- BaLa2F8 (C2/m): hybrid DFT (HSE06) total magnetic moment per atom 0.00 μ_B/atom
- LuSeCl (Pmmn): G0W0@r2SCAN lowest direct r2SCAN+G0W0 bandgap 3.95 eV, minimum direct gap minus fundamental gap from G0W0 on top of r2SCAN 0.09 eV
- Ca9Cu7Ag2 (Pmmm, no. 47): DFT (r2SCAN) total magnetic moment per atom 0.00 μ_B/atom
- Ge2As2Te5 (P-3m1, no. 164): r2SCAN+D4 computed offset of the lowest direct gap above the band gap Eg in a free-standing single layer 0.08 eV, monolayer ionization potential 4.69 eV, vacuum level difference across the freestanding monolayer 0.00 eV, computed band gap shift of the free-standing single layer relative to the bulk 0.15 eV, net magnetic moment per unit area of a freestanding monolayer 0 μB per nm²